| Compound | Symmetry | Case | Method | Remark | Result |
|---|---|---|---|---|---|
| Ga6PAs2Sb3 | Pm | neutral Ga vacancy (site 4 of 6), 24-atom cell | PBE | doubtful | net spin moment of the cell 0.163 μB; largest spin moment on one atom 0.020 μB |
| Mg2CdZn3O6 | P3m1 | N substituting for O (site 3 of 6), 1 in 18 | PBE | - | net spin moment of the cell 1 μB; largest spin moment on one atom 0.511 μB |
| monoclinic ordered Ge0.75Si0.25O2 | C2/m | neutral Si vacancy, 48-site supercell | r2SCAN | - | net spin moment of the cell 4 μB; largest spin moment on one atom 0.643 μB |
| BeZn2S3 | P3m1 | In substituting for Zn (site 2 of 2), 12.5% In | LDA | doubtful: the moment doesn't fit the electron count, so bands are partly filled on this k-mesh | net spin moment of the cell 0.554 μB; largest spin moment on one atom 0.100 μB |
| triclinic Sb6SeTe8 | P1 | neutral Sb vacancy (site 6 of 6), 30-site supercell | PBE | doubtful | net spin moment of the cell 0.339 μB; largest spin moment on one atom 0.052 μB |
| monoclinic ordered Ga0.75Al0.25N | Pm | neutral N vacancy (site 3 of 4), 32-site supercell | LDA | doubtful | net spin moment of the cell 0.410 μB; largest spin moment on one atom 0.044 μB |
| rhombohedral cadmium zinc indium oxide CdZn2In2O6 | R3m | Au incorporated on the Zn sublattice (site 1 of 2), 1 in every 8 substituted | r2SCAN | doubtful: the moment doesn't fit the electron count, so bands are partly filled on this k-mesh | net spin moment of the cell 0.778 μB; largest spin moment on one atom 0.308 μB |
| orthorhombic tantalum oxide Ta2O5 | Cmmm | Zr incorporated on the Ta sublattice, 25% Zr doping | LAK | doubtful | net spin moment of the cell 1 μB |
| Ga3AlP3As | R3m | neutral P vacancy (site 3 of 3), 32-atom cell | LDA | doubtful | net spin moment of the cell 0.000 μB; largest spin moment on one atom 0.000 μB |
| orthorhombic lithium gold sulfide LiAuS | Fddd | Cd incorporated on the Li sublattice, 1 in every 8 substituted | PBE | doubtful: the moment doesn't fit the electron count, so bands are partly filled on this k-mesh | net spin moment of the cell 0.554 μB; largest spin moment on one atom 0.097 μB |
| CaZnO2 | P3m1 | Y substituting for Ca (site 1 of 3), 1 in 12 | PBEsol | doubtful: the moment doesn't fit the electron count, so bands are partly filled on this k-mesh | net spin moment of the cell 0.554 μB; largest spin moment on one atom 0.015 μB |
| tetragonal nickel gallium silicide Ni6GaSi | P4/mmm | Cu incorporated on the Ni sublattice (next to 4 Ga and 8 Ni), 1 in every 24 substituted | PBEsol | - | net spin moment of the cell 1.577 μB; largest spin moment on one atom 0.093 μB |
| trigonal Sr2H3I | P-3m1 | Se incorporated on the I sublattice, 1 in every 4 substituted | PBE | doubtful: the moment doesn't fit the electron count, so bands are partly filled on this k-mesh | net spin moment of the cell 0.552 μB; largest spin moment on one atom 0.036 μB |
| tetragonal ZrO2 | - | Nb incorporated on the Zr sublattice, 1 in every 8 substituted | r2SCAN | - | net spin moment of the cell 1 μB; largest spin moment on one atom 0.465 μB |
| InGa3AlAs5 | P1 | neutral Ga-on-As antisite (next to 1 Al, 2 Ga and 1 In), 30-atom cell | PBE | doubtful | net spin moment of the cell 0.155 μB; largest spin moment on one atom 0.017 μB |
| trigonal ordered Ga0.5Al0.5P | P3m1 | neutral Ga vacancy, 36-site supercell | r2SCAN | doubtful: the moment doesn't fit the electron count, so bands are partly filled on this k-mesh | net spin moment of the cell 1.5 μB; largest spin moment on one atom 0.307 μB |
| PbSe | Cmcm | As substituting for Se, 1 in 12 | LDA | doubtful | net spin moment of the cell 0.124 μB; largest spin moment on one atom 0.042 μB |
| trigonal yttrium scandium indium nitride YScInN3 | P3m1 | Sr incorporated on the Sc sublattice, 1 in every 4 substituted | PBE0 | doubtful | net spin moment of the cell 0.250 μB; largest spin moment on one atom 0.035 μB |
| Pt | - | substitutional Mn impurity, 1 in every 27 substituted | PBEsol | - | net spin moment of the cell 4.908 μB; largest spin moment on one atom 3.662 μB |
| rhombohedral gallium aluminum oxide GaAlO3 | R32 | Ge incorporated on the Ga sublattice, 12.5% Ge doping | PBE | - | net spin moment of the cell 0.926 μB; largest spin moment on one atom 0.244 μB |
| tsumoite (BiTe) | - | neutral C at an interstitial site, 36-site supercell | PBE+D3(BJ) | doubtful | net spin moment of the cell 0.009 μB; largest spin moment on one atom 0.002 μB |
| rhombohedral potassium zinc phosphide K4ZnP2 | R-3m | neutral Zn vacancy, 28-site supercell | mBJ | - | net spin moment of the cell 0.000 μB; largest spin moment on one atom 0.000 μB |
| MnZnO2 | P1 | neutral Zn vacancy (site 2 of 2), 32-atom cell | revPBE | doubtful: the moment doesn't fit the electron count, so bands are partly filled on this k-mesh | net spin moment of the cell 1.385 μB; largest spin moment on one atom 4.344 μB |
| cubic Ge3N4 | I-43d | C incorporated on the N sublattice, 6.25% C doping | LDA | - | net spin moment of the cell 1 μB; largest spin moment on one atom 0.231 μB |